Calculated properties

formula  symmetry  case  method  remark  result
hydroxylated monoclinic HfO2(001), with 7.6 bridging OH per nm²  -  C atom (in C11H24HfN3; bonded to 3 H and N; C-N 1.46 Å; one of 4 alike) of reacted HfCp(NMe2)3 (turned into C11H24HfN3 (with H from the slab, on Hf and O)), coverage 0.95 per nm²  PBEsol ΔSCF on r2SCAN+rVV10 geometries  not checked against measurements; other products may be lower  C 1s CLS (reference: C bonded to 3 H and 1 N in CpHf(NMe2)3 gas) 0.16 eV
acetic acid adsorbed on α-cristobalite SiO2(101) with 4.9 Si-H per nm²  -  coverage 0.61 per nm², reacted: C2H5O2 (with H from the surface, on Si)  rev-vdW-DF2//r2SCAN+rVV10  not checked against measurements; other products may be lower  adsorption energy with surface reaction, referenced to the gas-phase molecule (exothermic negative) -1.30 eV
rhenium at the coincidence-lattice interface between Mo(110) and the N-terminated (000-1) face of wurtzite-structure AlN  -  areal solute density 1/0.84 nm⁻², commensurate 6:5 surface cells, θ = 19.5°, ε(AlN) = 1.4%, -0.6%  r2SCAN  this method missed its lab check; an idealized interface, with no sites tried inside the AlN  free-surface minus interface segregation energy per solute atom (Rice-Wang, negative = embrittling), with the solute on the Mo fracture surface 0.06 eV; ΔW_sep (solute on the Mo fracture surface) 0.01 J/m²
Sc₂O₃ in the amorphous state  -  reaction Sc-O + HF → Sc-F + H-O of one molecule with one Sc-O bond, at one representative 2.03 Å Sc–O bond, attacked Sc coordinated by 6 O, leaving O by 4 Sc at 92°, 98° and 119° to that bond  r2SCAN+rVV10  this method missed its lab check on reaction energies; a learned potential made the glass; other bonds change too; the search is unsure in glasses with a metal; the molecule falls apart with no barrier; the attacked bond doesn't fully break; includes a lasting rearrangement of the glass  ΔrG at 25 °C and gas partial pressures of 1 bar each 0.31 eV; ΔrG at 400 °C and gas partial pressures of 1 bar each 0.91 eV; ΔrG at 900 °C and gas partial pressures of 1 bar each 1.70 eV
gas-phase dissociative electron attachment e⁻ + LaCl3(NMe3) → LaCl2(NMe3) + Cl⁻  -  -  B2GP-PLYP-D3(BJ)//ωB97X-D3(BJ)  not checked against measurements  thermodynamic threshold (T = 0 K) 2.19 eV
Ge(110) with a full layer of F, one on each top Ge atom  -  etch step (*Ge)GeF3 + H(g) → *Ge• + GeHF3(g) (H• breaking the last Ge-Ge back bond; once the site has reacted with 2 F2), A = 1.36 nm² per surface cell  r2SCAN+rVV10  -  zero-point energy contribution to the activation energy from the adsorbed state 0.04 eV; ZPE(TS) − ZPE(separated reactants) 0.06 eV; ZPVE correction to the adsorption energy before reaction 0.02 eV
VN(001)/P4mm-PbTiO₃(001)/VN(001) capacitor under short-circuit boundary conditions  -  film of 16 cation layers with TiO₂ bottom and PbO top terminations, rocksalt VN electrodes matched to the film in-plane lattice, sharp interfaces, monodomain  r2SCAN+rVV10  not checked against measurements; the electrode is strained by up to 5.3%; sensitive to spin; carriers spilled into the film in r2SCAN+rVV10, so barriers and fields reflect a pinned band edge, not the interface; electrons in the film probably pin an interface's barrier; sensitive to the k-mesh  ferroelectric modulation of the two-interface mean electron barrier (P↑ minus P↓) 0.16 eV
the reaction Mo(CH2CHCH2)4* → Mo(CH2CHCH2)3(CH2CHCH)* + H* on Mo(110) precovered with 2.9 CH2CHCH2 per nm²  -  1.75 nm² cell  harmonic transition-state theory on RPBE//rev-vdW-DF2  the layer rearranges into a higher form than its reference, and a lower one may exist; the search may have missed a lower arrangement of the layer; a lower path may have been missed; any barrier to entering the layer is left out; may be too fast, as any rise to the separated fragments isn't counted  log10 γ (reaction probability per gas-phase collision with the surface, no blocking by the layer, 300 °C) -19.9
Zr  P6₃/mmc  B diffusing interstitially, rate-limiting transition state for 3D diffusion, B adjacent to 6 Zr  r2SCAN  rough, from a coarse k-mesh  V_rel 7.7 Å^3
Ni₂Al₃(11-20) slab  P-3m1  D513 structure, 16.0 Å slab, relaxed in the 1×1 cell, cut between atomic planes 2.00 Å apart, with Ni and Al outermost on both sides  r2SCAN  -  E_vac − EF 4.81 eV
interstitial H in amorphous SnO2  -  156-atom sample no. 3  DD-PBE0 + transition-state theory with r2SCAN prefactors  a learned potential made the glass; the activation energy is too high, to judge by measurements on In-Ga-Zn oxides  log10 diffusion coefficient (cm²/s) of the defect with charge +1 at T = 100 °C -17.5; log10 diffusion coefficient (cm²/s) of the defect with charge +1 at T = 200 °C -14.3; log10 diffusion coefficient (cm²/s) of the defect with charge +1 at T = 300 °C -12.3; log10 diffusion coefficient (cm²/s) of the defect with charge +1 at T = 400 °C -10.8
zinc-blende GaAs  F-43m  interstitial N, charge 0, C2v symmetry, local vibrational mode: the highest of 3, mainly a stretch of As-N  r2SCAN  -  Δω_harm (¹⁴N → ¹⁵N at the defect N) -22.6 1/cm